Calculated properties

Calculations on Fe on Ta's site in θ-TaN in P-6m2 with RPBE (remark: not checked against measurements) yield a relaxation volume of -2.8 Å³, a local moment on the solute of 2.6 μB, a change in the total moment from the defect of 2.9 μB, a slope of the formation energy with tensile biaxial strain in the (001) plane of 28 meV/% and a slope of the formation energy with tensile strain under uniaxial stress along [100] of 10 meV/%.
Calculations on antisite Si on the Rh sublattice in orthorhombic Rh2Si in No. 62 (the 4c Rh site whose nearest neighbor is Si at 2.47 Å) with r2SCAN yield a relaxation volume (192-site supercell) of 1.6 Å³, a distance from the defect atom to the nearest Rh atom of 2.49 Å, a displacement of the Si defect atom from the center of its site of 0.48 Å and a Bader charge of the Si defect atom of 0.80 e.
Calculations on a Co–Ga defect pair (Co_i–Ga_Si) in diamond cubic Si (in its lowest form at each charge) with DD-r2SCAN yield a relaxation volume (charge 0) of 5.5 Å³, a slope of the formation energy with tensile biaxial strain in the (001) plane (charge 0) of -43 meV/%, a slope of the formation energy with tensile strain under uniaxial stress along [110] (charge 0, minimum over orientations) of -24 meV/% and a slope of the formation energy with tensile strain under uniaxial stress along [110] (charge 0, maximum over orientations) of -16 meV/%.
With r2SCAN, we obtain for the Ni interstitial in zinc-blende SiGe (an ordered alloy, in the lowest form on its migration path) (remark: not checked against measurements) a relaxation volume (charge 0) of 5.7 Å³.